Simulation summary

adsorbed O3 on bare Pd(111), coverage 0.95 per nm², intact by r2SCAN+rVV10 (remark: at best metastable, as a reacted form is lower in r2SCAN+rVV10) -> length of the shortest adsorbate-to-surface O-Pd bond 2.00 Å, largest Δd(O-O) on adsorption 0.139 Å